* monoclinic Al2Se3 (aluminium selenide) (Cc), neutral missing Se atom (v_Se) (site 3 of 3), 30-atom cell: r²SCAN mean outward shift of the defect site's first shell of neighbours 0.090 Å, largest shift of a host atom 1.221 Å
* Ti4Al2CN (P-3m1), neutral Ti vacancy (next to 3 N), 32-atom cell: GGA-PBE mean outward shift of the defect site's first shell of neighbours 0.086 Å, largest shift of a host atom 0.086 Å
* triclinic Al8C3Si3 (P1), neutral missing C atom (v_C) (site 3 of 3), 28-atom cell: GGA-PBEsol mean outward shift of the defect site's first shell of neighbours -0.054 Å, largest shift of a host atom 0.661 Å
* orthorhombic ordered Ge0.5Si0.5O2 (Cmmm), neutral missing Ge atom (v_Ge), 24-atom cell: GGA-PBE mean outward shift of the defect site's first shell of neighbours 0.080 Å, largest shift of a host atom 0.137 Å
* cubic ordered Hf0.5Ti0.5W2 (F-43m), neutral W on the Hf site (W_Hf), 24-atom cell: GGA-PBE mean outward shift of the defect site's first shell of neighbours -0.013 Å, largest shift of a host atom 0.019 Å
* trigonal PtPdSi (P31m), neutral missing Si atom (v_Si) (next to 6 Pd and 3 Pt), 27-atom cell: GGA-PBE mean outward shift of the defect site's first shell of neighbours 0.013 Å, largest shift of a host atom 0.154 Å
* monoclinic ordered Sn0.5GeSi1.5N4 (C2), neutral missing Ge atom (v_Ge), 28-atom cell: r²SCAN mean outward shift of the defect site's first shell of neighbours 0.135 Å, largest shift of a host atom 0.353 Å
* orthorhombic Ti2NbWCo8 (Pmm2), neutral missing Ti atom (v_Ti) (next to 12 Co, 2 Ti and 2 W), 24-atom cell: GGA-PBEsol mean outward shift of the defect site's first shell of neighbours -0.039 Å, largest shift of a host atom 0.309 Å
* galena (lead sulphide), neutral missing Pb atom (v_Pb), 32-atom cell: GGA-PBE mean outward shift of the defect site's first shell of neighbours 0.072 Å, largest shift of a host atom 0.077 Å
* monoclinic HCrO2 (Pm), neutral missing Cr atom (v_Cr), 32-atom cell: GGA-PBEsol mean outward shift of the defect site's first shell of neighbours 0.157 Å, largest shift of a host atom 0.229 Å
* tetragonal ordered Ga0.5Al0.5Bi (P-4m2), neutral missing Al atom (v_Al), 32-atom cell: GGA-PBE mean outward shift of the defect site's first shell of neighbours -0.388 Å, largest shift of a host atom 0.389 Å
* RuIr2Si6 (P-3m1), neutral Si vacancy (next to 1 Ir, 3 Ru and 6 Si), 36-atom cell: r²SCAN mean outward shift of the defect site's first shell of neighbours -0.024 Å, largest shift of a host atom 0.233 Å
* hexagonal La2O3 (P-3m1), neutral La vacancy, 30-atom cell: r²SCAN mean outward shift of the defect site's first shell of neighbours 0.327 Å, largest shift of a host atom 0.936 Å
* Ti2CSn MAX phase (P63/mmc), neutral Sn vacancy, under +1.6% of biaxial strain in the (0001) plane (on the ordered crystal's own axes), 32-atom cell: GGA-PBEsol mean outward shift of the defect site's first shell of neighbours -0.001 Å, largest shift of a host atom 0.038 Å
* tetragonal AlCu (P4/mmm), neutral missing Cu atom (v_Cu), 32-atom cell: GGA-PBEsol mean outward shift of the defect site's first shell of neighbours -0.020 Å, largest shift of a host atom 0.196 Å
* γ-indium(II) selenide, neutral missing Se atom (v_Se) (site 2 of 2), 28-atom cell: r²SCAN+D3(BJ) mean outward shift of the defect site's first shell of neighbours -0.319 Å, largest shift of a host atom 0.364 Å